formula & symmetry & system & functional & volume per atom [A^3/atom] \\
\hline
PtHgF6 & R-3 & -0.8% uniaxial strain along [0001] & PBEsol & 14.2 \\